According to r²SCAN+rVV10, HfAuBiTe4 [Pnma] has a heat of formation of -0.5 eV atom⁻¹.
According to DFT-r2SCAN, Mo2SrO7 [Cmc21] has a heat of formation of -2.3 eV atom⁻¹.